Computed values

Crystal	System	Theory	Remark	Shortest bond from adsorbate H to surface Co [Å]
atomic H adsorbed on Co(0001), with a full layer of H in fcc hollows	surface concentration 1.19E14 cm-2	rev-vdW-DF2	-	1.73
atomic hydrogen on the cobalt/silicon-terminated CoSi(100) surface precovered with chlorine at 8.5 atoms/nm²	in-plane cell area 1.17 nm²	rev-vdW-DF2	the surface itself rearranges	1.63